Crystal  Space group  System  Theory  Result
Ti2O2N  C2/c  -  r²SCAN, from the optical spectrum  plasma energy of the free electrons 3.18 eV
Mn2Be6SnAs6  P-31m  -  DFT-r2SCAN  formation energy -0.15 eV/atom
Na3Zr4Se7  C2/m  (311) surface  DFT-r2SCAN  work function 3.23 eV
Sc₂GeO₅(310) slab  C2/c  -  DFT-r2SCAN  surface energy 1.15 J/m2
V₃GaK₂O₁₀  Pna2₁  -  r²SCAN+U  volume 14.5 Å³/atom
Sc₅As₄Se  I4/m  -  DFT-r2SCAN  density 4.89 g/cm³; energy above competing phases -1 meV/atom; cohesive energy 5.10 eV/atom; states at Fermi level 0.21 per eV per atom
Ga₂Ni₃Ge  P6̄m2  -  DFT-r2SCAN  magnetic moment 0.00 μB/atom
Ti₄HgPb₃O₁₂  I4mm  -  DFT-r2SCAN  formation energy -2.42 eV/atom
PtNi₂Co₃  Cmmm  -  DFT-r2SCAN  largest atomic moment 2.07 μB; magnetisation 1.28 T; size of the spin polarisation at Fermi level 55 %; lead of parallel spins over the best other order 128 meV per magnetic atom
BeCl₂  P4₂/nmc  -  r²SCAN+rVV10  magnetic moment 0.00 μB/atom
Fe2TiO5  C2/c  -  r²SCAN+U  shear modulus 89 GPa; Young's modulus 233 GPa
TaZr₃O₃NS₄  P2₁  -  DFT-HSE06  theoretical band gap 3.12 eV